Q: What does TM give for the RhPdNiAl(110) surface (No. 216) (6.3 Å thin film)?
A: The work function φ is 4.83 eV.